DFT results

With r2SCAN+rVV10, we obtain for Br-adsorbed Rh(111) (θ = 1.3 Br/nm², initially adsorbate-free surface) (0.75 nm² cell) (remark: from a provisional projection; its electronic state is in doubt; r2SCAN+rVV10's magnetism here may be an artefact) a mean Br-Rh ICOHP (added Br bonded to 3 Rh, in an fcc hollow) of -1.79 eV and a mean Br-Rh bond order ICOBI (added Br bonded to 3 Rh, in an fcc hollow) of 0.28.